{"formula": "TiSi39C40", "sg": "Pm", "case": "(100) facet", "xc": "DFT-r2SCAN", "remark": "may be polar", "surface energy σ [J/m^2]": 3.38}
{"formula": "La31YCTe23", "sg": "P1", "case": "(021) facet", "xc": "r2SCAN+rVV10", "surface energy σ [J/m^2]": 0.90}
{"formula": "Ga2SeS", "sg": "R3m", "case": "(0001) surface", "xc": "r2SCAN+rVV10", "surface energy σ [J/m^2]": 0.13}
{"formula": "HfNi2Pt", "sg": "P4/mmm", "case": "(100) surface, no spin", "xc": "DFT-r2SCAN", "surface energy σ [J/m^2]": 2.44}
{"formula": "Sr3GeO", "sg": "Pnma", "case": "(121) surface", "xc": "DFT-r2SCAN", "surface energy σ [J/m^2]": 0.69}
{"formula": "CaTaO3", "sg": "Pnma", "case": "(101) surface", "xc": "DFT-r2SCAN", "remark": "perhaps lowered by a distortion", "surface energy σ [J/m^2]": 1.07}
{"formula": "Tl2CdTiTe4", "sg": "I-42m", "case": "(310) facet", "xc": "r2SCAN+rVV10", "surface energy σ [J/m^2]": 0.34}
{"formula": "La3CSb", "sg": "Pm-3m", "case": "(110) facet", "xc": "r2SCAN+rVV10", "surface energy σ [J/m^2]": 0.90}
{"formula": "TiMoC2", "sg": "P63/mmc", "case": "(10-11) surface", "xc": "DFT-r2SCAN", "surface energy σ [J/m^2]": 2.95}
{"formula": "VWC2", "sg": "P63/mmc", "case": "(10-11) facet", "xc": "DFT-r2SCAN", "surface energy σ [J/m^2]": 2.87}
{"formula": "Ru2PtZn6", "sg": "I4/mmm", "case": "(001) surface", "xc": "DFT-r2SCAN", "surface energy σ [J/m^2]": 0.91}
{"formula": "CrWO6", "sg": "P-1", "case": "(10-1) facet, nonmagnetic calculation", "xc": "r2SCAN+U+rVV10", "surface energy σ [J/m^2]": 0.54}
{"formula": "Pt11Ge6", "sg": "P-4m2", "case": "(001) facet", "xc": "DFT-PBEsol", "surface energy σ [J/m^2]": 0.92}
{"formula": "CaTaSbO6", "sg": "Pna21", "case": "(310) facet", "xc": "DFT-r2SCAN", "surface energy σ [J/m^2]": 1.17}
{"formula": "LaBiO2I2", "sg": "P4mm", "case": "(113) facet", "xc": "r2SCAN+D4", "surface energy σ [J/m^2]": 0.49}
{"formula": "K2MgHg2S4", "sg": "Ibam", "case": "(001) facet", "xc": "r2SCAN+rVV10", "surface energy σ [J/m^2]": 0.40}